gas-phase dissociative ionization e⁻ + Si(CH2tBu)F3 → SiF3⁺ + CH2tBu + 2 e⁻ by B2GP-PLYP-D3(BJ)//ωB97X-D3(BJ) (remark: not checked against measurements) -> thermochemical threshold Eth(0 K) 13.26 eV
the gas-phase dissociative ionization e⁻ + TaCpCl4 → TaCpCl3 + Cl⁺ + 2 e⁻ by r2SCAN-D4//ωB97X-D3(BJ) (remark: not checked against measurements) -> thermochemical threshold Eth(0 K) 16.42 eV
free-electron attachment to gas-phase Li(OAc) producing the atomic lithium anion and neutral OAc by CCSD(T)//ωB97X-D3(BJ) (remark: not checked against measurements) -> thermochemical threshold Eth(0 K) 4.65 eV
gas-phase ion-pair formation e⁻ + SnMe3(NMe2) → SnMe3⁺ + NMe2⁻ + e⁻ by r2SCAN-D4//ωB97X-D3(BJ) (remark: not checked against measurements) -> thermochemical threshold Eth(0 K) 8.42 eV